DFT results

At the DFT (r2SCAN) level, Ce2ZrO6 (space group #11) shows a density of 6.80 g/cm³, an energy above competing phases of 43 meV/atom and a cohesive energy of 7.09 eV/atom.

According to DFT (r2SCAN), YbMgGe (space group #189) has a density of 6.76 g/cm³, an energy above competing phases of -76 meV/atom, a cohesive energy of 3.21 eV/atom and a states at Fermi level of 0.10 per eV per atom.

According to r²SCAN+rVV10, Ba3Cd2Sb4 (space group #12) has a density of 5.96 g/cm³, an energy above competing phases of -11 meV/atom, a cohesive energy of 3.24 eV/atom and a states at Fermi level of 0.11 per eV per atom.

At the r²SCAN+rVV10 level, V2Te2O7F2 (space group #2) shows a density of 5.10 g/cm³, an energy above competing phases of 12 meV/atom and a cohesive energy of 4.89 eV/atom.